DFT results

LaYTl2S4 in P2/m
functional: r2SCAN
average electronic part of the relative permittivity: 6.397
polarization-averaged long-wavelength refractive index: 2.529

Cs2AgGaF6 in Fm-3m, cubic
functional: EV93
average electronic part of the relative permittivity: 2.488
polarization-averaged long-wavelength refractive index: 1.577
linear birefringence (e-ray index minus o-ray index): 0.000

Cd4SSe2Te in I-4
functional: r2SCAN
remark: doubtful
average electronic part of the relative permittivity: 6.613
polarization-averaged long-wavelength refractive index: 2.571

BaSr2CaSe4 in P2/m, monoclinic
functional: r2SCAN
average electronic part of the relative permittivity: 4.832
polarization-averaged long-wavelength refractive index: 2.198